First-principles data

When N on O's site next to Ti on In's site in bixbyite In2O3 [Ia-3] (charge +3, C1 symmetry) is calculated with DFT-r2SCAN, the N-O bond distance at the defect site is 1.357 Å and the total spin moment m_spin is 1 μ_B.